Calculated properties

| compound | symmetry | system | functional | remark | formation energy E<sub>f</sub> [eV] |
|---|---|---|---|---|---|
| TaNb<sub>2</sub>P<sub>3</sub> | #187 | neutral P monovacancy (V<sub>P</sub>) (next to 3 Nb and 3 Ta), pure-element reservoirs, 24-atom supercell | vdW-DF-cx | doubtful: it includes the strain energy of another functional's geometry | 4.59 |
| ordered Hf<sub>0.6</sub>Zr<sub>0.4</sub>N | #166 | neutral N monovacancy (V<sub>N</sub>) (site 1 of 3), pure-element reservoirs, 30-atom supercell | PBEsol | - | 3.52 |
| chalcopyrite MgSiP<sub>2</sub> | - | neutral Mg monovacancy (V<sub>Mg</sub>), pure-element reservoirs, 32-atom supercell | PET-OMat-S (machine-learned potential) | - | 3.36 |
| InGaAl2N4 | Pm | neutral Al monovacancy (V_Al) (site 1 of 2), pure-element reservoirs, 32-atom supercell | PBE+D3 | doubtful: it includes the strain energy of another functional's geometry | 8.96 |
| Ba<sub>2</sub>ZnMoO<sub>6</sub> | #225 | neutral Mo monovacancy (V<sub>Mo</sub>), pure-element reservoirs, 40-atom supercell | r²SCAN | - | 16.93 |
| ordered Ga<sub>0.2</sub>Al<sub>0.8</sub>As | #82 | neutral Ga-on-Al antisite (Ga<sub>Al</sub>), pure-element reservoirs, 30-atom supercell | PBE | doubtful: it includes the strain energy of another functional's geometry | 0.30 |
| LiTi<sub>3</sub>Se<sub>6</sub> | #164 | neutral Se monovacancy (V<sub>Se</sub>) (site 1 of 3), pure-element reservoirs, 30-atom supercell | rev-vdW-DF2 | doubtful: it includes the strain energy of another functional's geometry | 2.83 |
| NbMoTe<sub>4</sub> | #187 | neutral Te self-interstitial (Te<sub>i</sub>), pure-element reservoirs, 24-atom supercell | optB88-vdW | doubtful: it includes the strain energy of another functional's geometry | 3.22 |
| MoS<sub>2</sub> | - | neutral Mo monovacancy (V<sub>Mo</sub>) in a sheet, molybdenum-rich, 36 atoms/cell | RPBE | doubtful: it includes the strain energy of another functional's geometry | 6.99 |
| Ge<sub>4</sub>N<sub>4</sub>OS | #8 | neutral Ge self-interstitial (Ge<sub>i</sub>), pure-element reservoirs, 30-atom supercell | PBE | doubtful: it includes the strain energy of another functional's geometry | 3.24 |
| 2H-WSe2 | P63/mmc | neutral Se vacancy, under +0.8% of biaxial strain in the (0001) plane, 24-atom cell, Se-rich | SevenNet-l3i5+D3(BJ) (machine-learned potential) | - | 2.82 |
| TiRu<sub>2</sub>NbO<sub>8</sub> | #65 | neutral O monovacancy (V<sub>O</sub>) (next to 1 Nb, 1 Ru and 1 Ti), pure-element reservoirs, 24-atom supercell | MACE-MPA-0 (machine-learned potential) | - | 3.55 |
| ferroelectric LiTaO<sub>3</sub> | #161 | neutral Li monovacancy (V<sub>Li</sub>), pure-element reservoirs, 40-atom supercell | r²SCAN | doubtful: it includes the strain energy of another functional's geometry | 5.60 |
| NaCl-type SnTe | - | neutral Cu at an interstitial site (Cu<sub>i</sub>), tin-rich, 32 atoms/cell | LAK | doubtful: it includes the strain energy of another functional's geometry | 1.58 |
| ordered Mg<sub>0.5</sub>Zn<sub>0.5</sub>O | #156 | neutral O monovacancy (V<sub>O</sub>) (site 5 of 6), pure-element reservoirs, 48-atom supercell | PBEsol | - | 3.81 |
| SiGe<sub>2</sub>N<sub>4</sub> | #122 | neutral N self-interstitial (N<sub>i</sub>), pure-element reservoirs, 28-atom supercell | PET-OMat-S (machine-learned potential) | - | 4.25 |
| Pb<sub>2</sub>ZrTiO<sub>6</sub> | #6 | neutral O monovacancy (V<sub>O</sub>) (next to 1 Zr), pure-element reservoirs, 30-atom supercell | MACE-MPA-0 (machine-learned potential) | doubtful: it relaxed to a cell whose proportions differ from the given one's by over 8% | 4.67 |
| Zn<sub>2</sub>HfSnO<sub>6</sub> | #146 | neutral Hf monovacancy (V<sub>Hf</sub>), pure-element reservoirs, 40-atom supercell | PBE | - | 15.52 |
| gamma-brass Au<sub>5</sub>Cd<sub>8</sub> | - | neutral Cd monovacancy (V<sub>Cd</sub>) (11-fold site), cadmium-rich, 26 atoms/cell | r²SCAN | doubtful | 0.29 |
| Nb<sub>5</sub>C<sub>2</sub>N<sub>3</sub> | #8 | neutral C self-interstitial (C<sub>i</sub>), pure-element reservoirs, 30-atom supercell | PBE | - | 1.93 |
| ScInN2 | P3m1 | neutral N vacancy (site 4 of 6), 36-atom cell, from the pure elements | r²SCAN | - | 4.65 |
| HfAl | #123 | neutral H at an interstitial site (H<sub>i</sub>), aluminum-rich, 32 atoms/cell | PBE | - | 0.05 |
| vacancy-ordered double perovskite Cs<sub>2</sub>SnCl<sub>6</sub> | - | neutral H at an interstitial site (H<sub>i</sub>), pure-element reservoirs, 36-atom supercell | SevenNet-0+D3(BJ) (machine-learned potential) | - | 0.19 |
| rock-salt RbCl | Fm-3m | neutral Cl vacancy, 32-atom cell, Rb-rich | AM05 | doubtful: it includes the strain energy of another functional's geometry | 0.75 |